Calculated properties

formula & space group & case & theory & remark & result \\
\hline
AgNbO₃/SrTiO₃ heterojunction on a (001) SrTiO₃ substrate & - & - & a dielectric-dependent hybrid + SOC & - & ΔEv (AgNbO₃ relative to SrTiO₃) 0.602 eV; calculated band gap of AgNbO₃ 2.18 eV; calculated band gap of SrTiO₃ 3.45 eV \\
β-MoTe₂(001) contact on monoclinic HfO₂(111̄) & - & - & r²SCAN+rVV10 with HSE06 band edges & this method failed a lab check: a barrier's change between two metals on one substrate & electron injection barrier 2.86 eV; hole injection barrier 2.81 eV \\
LaBi(100) contact on MgO(100) & - & - & r²SCAN+rVV10 with HSE06 band edges & this method failed a lab check: a barrier's change between two metals on one substrate & electron injection barrier 3.36 eV; hole injection barrier 3.33 eV \\
Fm-3m Pt(111) on P63mc BeO(11-20) & - & - & r²SCAN+rVV10 with HSE06 band edges & this method failed a lab check: a barrier's change between two metals on one substrate & electron injection barrier 5.67 eV; hole injection barrier 3.92 eV \\
ZnSiN₂(010)/rhombohedral Ga₂O₃(011̄2) junction & - & - & r²SCAN+rVV10 with HSE06 band edges & - & ΔEv (ZnSiN₂ relative to Ga₂O₃) 1.02 eV; ΔEc (ZnSiN₂ relative to Ga₂O₃) 1.27 eV \\
FeF₂(001)/PbTe(100) junction & - & - & r²SCAN+rVV10 with HSE06 band edges & - & ΔEv (FeF₂ relative to PbTe) -0.430 eV; ΔEc (FeF₂ relative to PbTe) 2.89 eV \\
PbGeO₃/NaSbO₃ heterojunction on a (001) La₀.₅Y₀.₅AlO₃ substrate & - & - & a dielectric-dependent hybrid + SOC & - & ΔEv (PbGeO₃ relative to NaSbO₃) 2.21 eV; calculated band gap of PbGeO₃ 0.929 eV; calculated band gap of NaSbO₃ 4.31 eV \\
ZnTe(110)/MgO(100) & - & - & r²SCAN+rVV10 & - & interfacial work of separation 0.249 J m-2; shortest nearest-neighbor distance across the interface 3.27 Å; interface dipole potential step ΔV 0.234 eV \\
corundum-structured Al₂O₃(112̄0) with a NiAl(110) overlayer & - & - & r²SCAN+rVV10 with HSE06 band edges & - & electron injection barrier 3.33 eV \\
calcium magnesium nitride & P3̄m1 & partner: Ag(111) & r²SCAN & - & r²SCAN adhesion energy per unit area on silver (111) 0.76 J m-2 \\
Pt₆Si₅(001)/NaCl(110) & - & - & r²SCAN+rVV10 & - & shortest nearest-neighbor distance across the interface 2.56 Å; interface dipole potential step ΔV 1.19 eV \\
Pnma PtSi(101) on I41md TaP(103) & - & - & r²SCAN+rVV10 & - & interfacial work of separation 2.16 J m-2; shortest nearest-neighbor distance across the interface 2.29 Å; work function of PtSi minus that of TaP 0.132 eV \\
SnTi₆O & P6₃/m & - & r²SCAN & - & ΔHf -0.87 eV/atom \\
LaZn₅(0001)/NaCl(100) & - & - & r²SCAN+rVV10 & this method failed a lab check: work of separation & interfacial work of separation 0.377 J m-2 \\
InAs/In₀.₁₈₇₅Al₀.₁₈₇₅Ga₀.₆₂₅As₀.₂₅Sb₀.₇₅ heterojunction on a (001) InP substrate & - & - & HSE06 + SOC & - & ΔEc (In₀.₁₈₇₅Al₀.₁₈₇₅Ga₀.₆₂₅As₀.₂₅Sb₀.₇₅ relative to InAs) 0.925 eV; ΔEv (InAs relative to In₀.₁₈₇₅Al₀.₁₈₇₅Ga₀.₆₂₅As₀.₂₅Sb₀.₇₅) -0.486 eV; calculated band gap of InAs 0.319 eV; calculated band gap of In₀.₁₈₇₅Al₀.₁₈₇₅Ga₀.₆₂₅As₀.₂₅Sb₀.₇₅ 0.757 eV \\
Al(111)/SnO₂(101) & - & - & r²SCAN+rVV10 & this method failed a lab check: work of separation & interfacial work of separation 4.18 J m-2 \\
Pnma Ni3B(001) on Fd-3m C(111), fit 3 & - & - & r²SCAN+rVV10 with HSE06 band edges & this method failed a lab check: a barrier's change between two metals on one substrate & electron injection barrier 4.65 eV; hole injection barrier 0.658 eV \\
Fm-3m VN(100) on Pnma FeB(210) & - & - & r²SCAN+rVV10 & - & shortest nearest-neighbor distance across the interface 2.21 Å; work function of VN minus that of FeB -1.25 eV \\
CaF₂(110)/AgAlTe₂(101) junction & - & - & r²SCAN+rVV10 with HSE06 band edges & - & ΔEv (CaF₂ relative to AgAlTe₂) -3.95 eV; ΔEc (CaF₂ relative to AgAlTe₂) 3.58 eV \\
Cu₂MgSiS₄(010)/MgPSe₃(0001) junction & - & - & r²SCAN+rVV10 with HSE06 band edges & - & ΔEv (Cu₂MgSiS₄ relative to MgPSe₃) 1.06 eV; ΔEc (Cu₂MgSiS₄ relative to MgPSe₃) 1.17 eV \\
LiI(100)/Rh₂S₃(100) & - & - & r²SCAN+rVV10 & - & interfacial work of separation 0.832 J m-2; shortest nearest-neighbor distance across the interface 2.46 Å; interface dipole potential step ΔV -1.20 eV \\
P4/mmm MnGa(110) on P4/nmm BiOF(001) & - & - & r²SCAN+rVV10 with HSE06 band edges & this method failed a lab check: a barrier's change between two metals on one substrate & electron injection barrier 0.269 eV; hole injection barrier 3.93 eV \\
hexagonal C(0001)/hexagonal Si₃N₄(101̄0) & - & - & r²SCAN+rVV10 & this method failed a lab check: work of separation & interfacial work of separation 0.439 J m-2 \\
FeCo(110)/NaCl(100) & - & - & r²SCAN+rVV10 & this method failed a lab check: work of separation & interfacial work of separation 0.431 J m-2 \\
Pm-3m KMgF3(110) on Fm-3m ThO2(110) & - & - & r²SCAN+rVV10 & - & interfacial work of separation 0.932 J m-2; shortest nearest-neighbor distance across the interface 2.44 Å; interface dipole potential step ΔV 1.62 eV \\
amorphous Al₂O₃ with a Pt₃Re metal gate & - & - & r²SCAN with HSE06 band edges & a learned potential made the glass; doubtful & hole injection barrier 3.11 eV \\
Gd/In₂AsP(001) interface & - & - & r²SCAN & - & interfacial energy γ -3.75 J m-2 \\
BaF₂(111)/cubic LaAlO₃(110) & - & - & r²SCAN+rVV10 & - & interfacial work of separation 1.08 J m-2; shortest nearest-neighbor distance across the interface 1.86 Å; interface dipole potential step ΔV -1.85 eV \\
SrTiO₃(110)/CuScO₂(112̄2) junction, coincidence cell 3 & - & - & r²SCAN+rVV10 with HSE06 band edges & - & ΔEv (SrTiO₃ relative to CuScO₂) -1.34 eV; ΔEc (SrTiO₃ relative to CuScO₂) -1.65 eV \\
ScB₂(101̄1) contact on cubic HfO₂(111) & - & - & r²SCAN+rVV10 with HSE06 band edges & this method failed a lab check: a barrier's change between two metals on one substrate & electron injection barrier 1.13 eV; hole injection barrier 4.30 eV \\
TiN(100)/Li₃Sb(110), coincidence cell 2 & - & - & r²SCAN+rVV10 & this method failed a lab check: work of separation & interfacial work of separation 0.704 J m-2 \\
Cu₃Al(001)/B(101̄1) & - & - & r²SCAN+rVV10 & - & shortest nearest-neighbor distance across the interface 2.07 Å \\